DFT results

Calculations on UPaRb2S6 [Fm-3m, cubic] with r²SCAN+rVV10 yield a cell volume per atom of 28 A^3/atom. With r²SCAN+rVV10, we obtain for NaLaBr4 [P2/c] a La NQCC (absolute value) of 26.4 MHz and a frequency of the uppermost La NQR line of 5.63 MHz. Calculations on Cu3Pd4Ge2 [C2/m, monoclinic] with r²SCAN yield a Fermi-level DOS projected onto Pd 4d orbitals (per eV per Pd atom) of 0.20, a Fermi-level DOS projected onto Cu 3d orbitals (per eV per Cu atom) of 0.11, a Fermi-level DOS projected onto Ge 4s orbitals (per eV per Ge atom) of 0.084 and a Fermi-level DOS projected onto Ge 4p orbitals (per eV per Ge atom) of 0.35. With r²SCAN, we obtain for Sr2TmSbO6 [P21/c] an elastic constant C11 of 254 GPa, an elastic constant C12 of 114 GPa, an elastic constant C13 of 94.3 GPa, an elastic constant C22 of 253 GPa, an elastic constant C23 of 80.9 GPa and an elastic constant C33 of 281 GPa. Calculations on Co6CaGe6 [Immm, orthorhombic] with r²SCAN yield a nearest-neighbour Co–Ge distance of 2.41 Å, a distance between nearest germanium atoms of 2.44 Å and a nearest-neighbour Ca–Ge distance of 2.71 Å. With r²SCAN+U, we obtain for K2Mn2O3 [P21/c] an E_f of -1.8 eV per atom. Calculations on EuTl2P4O12 [I-4, tetragonal] with r²SCAN yield a Bader volume averaged over Tl sites of 28.2 Å3, a Bader volume averaged over Eu sites of 18.0 Å3, a Bader volume averaged over P sites of 3.0 Å3 and a Bader volume averaged over O sites of 16.1 Å3. With r²SCAN, we obtain for AgMg5Ca6 [Cmmm, orthorhombic] (remark: metallic, and in good metals electrons carry most of the heat) a ratio of bulk to shear moduli (K/G) of 1.89, a longitudinal elastic wave velocity (vl) of 4.69 km/s, a vt of 2.62 km/s, a Debye velocity of 2.91 km/s, a ΘD of 279 K and a κL,min of 0.57 W/mK.